Compound, Symmetry, Theory, Result
V4Ru5Zn, "P4/mmm, No. 123", DFT (r2SCAN), spectral reflectance R(λ) at 450 nm 64 %; spectral reflectance R(λ) at 550 nm 63 %; spectral reflectance R(λ) at 633 nm 62 %; spectral reflectance R(λ) at 650 nm 62 %
CH6BeBr3P, "Pc, No. 7", r²SCAN+rVV10, V/N 15.7 Å³ per atom
CdMn7O12, "Im-3, No. 204", r²SCAN+U, color coordinate L* 46; a* (CIELAB colour) -3; colour coordinate b* 1; chroma C* 3
HfMn10Si2, Cmcm, DFT (r2SCAN), plasma energy 1.67 eV; rms band velocity at the Fermi level 1.62 ×10⁵ m/s; figure of merit ρ0λ 31.6 ×10⁻¹⁶ Ω m²; minimum plasma frequency 1.31 eV; maximum Drude plasma frequency 1.91 eV; resistivity scaling figure of merit ρλ for the best axis 25.1 ×10⁻¹⁶ Ω m²
Tl2BaThS4, "P2/m, No. 10", r²SCAN+rVV10, energy separation between the two highest valence bands 0.84 eV
La3Pt7Ag2, "R-3m, No. 166", DFT (r2SCAN), electron occupation of the 5d subshell per lanthanum atom 2.1; normalized first moment of the occupied La 5d projected density of states about EF -3.28 eV; electron occupation of the 4f subshell per lanthanum atom 0.2; normalized first moment of the occupied La 4f projected density of states about EF -2.52 eV; electron occupation of the 5d subshell per platinum atom 9.0; normalized first moment of the occupied Pt 5d projected density of states about EF -3.31 eV
MgNiRh2B, "P4/mmm, No. 123", DFT (r2SCAN), unscreened free-carrier plasma energy ħω_p 3.46 eV; position of the lowest plasmon resonance 16.15 eV; −ε′/ε″ (633 nm) 0.05; solar energy absorption of an opaque layer 41 %; VLT (10 nm film) 18 %; spectral width of the indefinite-permittivity range 0.00 eV
CaCo2Ga2, "I4/mmm, No. 139", DFT (r2SCAN), electron occupation of the 3d subshell per cobalt atom 7.9; normalized first moment of the occupied Co 3d projected density of states about EF -1.63 eV; electron occupation of the 4s subshell per gallium atom 1.3; normalized first moment of the occupied Ga 4s projected density of states about EF -6.55 eV; electron occupation of the 4p subshell per gallium atom 2.6; normalized first moment of the occupied Ga 4p projected density of states about EF -2.45 eV
RbAlThSe4, P21/m, r²SCAN+rVV10, modulus of the aluminum nuclear quadrupole coupling e²Qq/h 3.98 MHz; highest-frequency Al NQR line 1.12 MHz; electric field gradient Vzz at Th 30.3 ×10²¹ V/m²; η of the EFG at Th 0.85; modulus of the thorium nuclear quadrupole coupling e²Qq/h 2279 MHz; highest-frequency Th NQR line 617 MHz
Sc6Zn2Al, "Immm, No. 71", DFT (r2SCAN), Fermi-level DOS projected onto Sc 3d orbitals (per eV per Sc atom) 1.07; Fermi-level DOS projected onto Zn 3d orbitals (per eV per Zn atom) 0.019; Fermi-level DOS projected onto Al 3p orbitals (per eV per Al atom) 0.21
AgUCl6, "C2/m, No. 12", r²SCAN+rVV10, average QTAIM atomic volume of Ag 18.6 Å³; average QTAIM atomic volume of U 17.2 Å³; average QTAIM atomic volume of Cl 29.8 Å³
Na2TiSi4O11·2H2O, "P4212, No. 90", DFT (r2SCAN), bulk modulus B 52 GPa